Simulation summary

Formula & System & Method & Remark & Transition level above valence band of monoclinic HfO2 (+2/+1) [eV] & Transition level below conduction band of monoclinic HfO2 (+2/+1) [eV] & Transition level above valence band of amorphous SiO2 (+2/+1) [eV] & Transition level below conduction band of amorphous SiO2 (+2/+1) [eV] \\
\hline
Si on Hf's site near the interface of monoclinic HfO2(001) on amorphous SiO2 & 3.9 Å into the monoclinic HfO2 from interface 1, at a site bonded to 7 O & HSE06 & one site in one model; a metastable level; includes a wider rearrangement of the stack; involves a charge at which the stack's own anions bond to each other; this method missed its lab check & 1.74 & 3.94 & 2.30 & 5.18 \\